DFT results

With LDA, we obtain for GeSi5 (P2_1/m, no. 11) (remark: doubtful: it includes the strain energy of another functional's geometry) a heat of formation of 0.0 eV atom⁻¹. Calculations on the (10-10) facet of Hf2Si (dihafnium silicide) (P-62m, no. 189) (t_film = 18.8 Å) with r²SCAN+SOC yield a density of states within about 0.2 eV of the Fermi energy of 0.598 states/eV per atom. Calculations on Ni6MnTiSc4 (P-3m1, no. 164) with LDA yield a density of states within about 0.4 eV of the Fermi energy of 0.938 states/eV per atom, a near-EF spin polarization of -8.84 % and a largest local magnetic moment (spin contribution) of 2.284 μB. Calculations on the (001) facet of BiSc3Te2 (Immm, no. 71) (t_film = 18.6 Å) with r²SCAN yield a work function φ of 3.1 eV. With HSEsol, we obtain for Ge2SnCl8 (C2/m, no. 12) a calculated band gap of 2.7 eV. With HSE06, we obtain for a neutral Ir-on-Al antisite defect (IrAl) in Al3PtIrMo3 (R3, no. 146) (32-site supercell) a density of states within about 0.4 eV of the Fermi energy of 0.572 states/eV per atom. Calculations on the (100) facet of CuAg2PS4 (I-4, no. 82) (t_film = 13.8 Å) with r²SCAN yield an average nearest-neighbor distance ⟨dNN⟩ of 2.184 angstrom, a slab thickness d between the centres of the outermost atoms of 14.42 angstrom and a closest atom–atom distance of 1.996 angstrom. Calculations on Sn2InY2 (P4/mbm, no. 127) with r²SCAN+D3(BJ)-ATM (remark: doubtful) yield a density of states within about 0.2 eV of the Fermi energy of 0.555 states/eV per atom. Calculations on the (001) facet of lacunar spinel V4GeSe8 (t_film = 5.0 Å) with BLYP yield a density of states within about 0.2 eV of the Fermi energy of 0.417 states/eV per atom, a near-EF spin polarization of 44.77 % and a largest local magnetic moment (spin contribution) of 1.053 μB. Calculations on a substitutional As impurity at the Si site (AsSi) in ZnSiO3 (zinc metasilicate) (Ibam, no. 72) (1-in-8 replacement) with r²SCAN (remark: doubtful) yield a calculated largest energy gap near the Fermi level of 1.717 eV. Calculations on the (100) facet of AlB2P2As (C2, no. 5) (t_film = 10.3 Å) with r²SCAN+SOC yield a calculated band gap of 0.8 eV. With HSE06, we obtain for Pt4Ti3Si4 (Immm, no. 71) a calculated band gap of 0.0 eV. With PBEsol, we obtain for the (10-10) facet of Al3FeLa3Si2 (P-62m, no. 189) (t_film = 18.3 Å) a density of states within about 0.2 eV of the Fermi energy of 0.555 states/eV per atom. Calculations on Al3GaP2As2 (P3m1, no. 156) with LDA yield a calculated min. direct gap of 1.231 eV. With MS-PBEl, we obtain for the (100) surface of Nb5Pd2 (I4/mmm) (8.2 Å film) (remark: doubtful: it includes the strain energy of another functional's geometry) a γ_surf of 2.4 J/m2. Calculations on the (100) facet of In2Au3Pd (C2/m, no. 12) (t_film = 12.0 Å) with HSE12s (remark: doubtful: it includes the strain energy of another functional's geometry) yield a γ_surf of 1.0 J/m2. Calculations on AlGa5InP7 (Imm2, no. 44) with PBEsol yield a unit-cell edge length a of 3.890 angstrom, a unit-cell parameter b of 3.890 angstrom and a c-axis lattice parameter of 38.62 angstrom. With r²SCAN+D3(BJ), we obtain for a sheet of CaSb2F12 (C2) (1 layer) a heat of formation of -2.8 eV atom⁻¹. With N12, we obtain for the (110) surface of Sr3MgIn2 (P4/mmm) (8.6 Å film) a density of states within about 0.2 eV of the Fermi energy of 1.046 states/eV per atom. With HSE06, we obtain for a substitutional Fe impurity at the Co site (FeCo) (site 2 of 2) in Al6Ni3Co2Rh (Amm2, no. 38) (1-in-4 replacement) a substitutional energy of 0.8 eV. Calculations on a substitutional Pd impurity at the Rh site (PdRh) (next to 1 Co and 6 La) in PtCoRh2La6 (R3, no. 146) (1-in-8 replacement) with optB88-vdW (remark: doubtful: it includes the strain energy of another functional's geometry) yield a substitutional energy of 0.0 eV. With revTPSS, we obtain for the (010) facet of Hg2MgS3 (Imm2, no. 44) (t_film = 18.4 Å) a CBM depth below vacuum of 5.0 eV. With PET-OMat-S+D3(BJ) (machine-learned potential), we obtain for RbGeH3 (germylrubidium) (P2_1/m, no. 11) a volume of 18 Å3/atom. Calculations on the (100) facet of Al2In3PAs4 (Imm2, no. 44) (t_film = 4.1 Å) with LDA (remark: doubtful: it includes the strain energy of another functional's geometry) yield a γ_surf of 0.6 J/m2.